Crystal, Case, Functional, Remark, Result
the reaction H2O* → OH* + H* on Mo(321) precovered with 10.8 F per nm², 1.11 nm² cell, harmonic transition-state theory on r2SCAN+rVV10//rev-vdW-DF2, "the same calculation in rev-vdW-DF2 missed its lab check on clean surfaces' barriers; the barrier may be too high, as the path starts above the reactants' lowest state; the layer rearranges into a higher form than its reference, and a lower one may exist", "log10 of the forward rate coefficient in s⁻¹ at 200 °C 4.9; log10 of the forward rate coefficient in s⁻¹ at 300 °C 6.1; log10 of the forward rate coefficient in s⁻¹ at 400 °C 7.0; log10(k_rev/s⁻¹) at 300 °C, per site at unit coverages -1.2; log10 of the unblocked reaction probability per gas-surface encounter at 300 °C (no blocking by the layer) -4.4"
the reaction Rh(CH2CHCH2)(CO)2* → Rh(CH2CCH2)(CO)2* + H* on Si-terminated MnP-type RhSi(011) (axes b < a < c) precovered with 7.6 I per nm², 1.58 nm² cell, harmonic transition-state theory on rev-vdW-DF2, "this method missed its lab check on clean surfaces' barriers; an adsorbed state may be short-lived; may be too fast, as any rise to the separated fragments isn't counted", log10 of the forward rate coefficient in s⁻¹ at 200 °C -17.0; log10 of the forward rate coefficient in s⁻¹ at 300 °C -11.7; log10 of the forward rate coefficient in s⁻¹ at 400 °C -8.1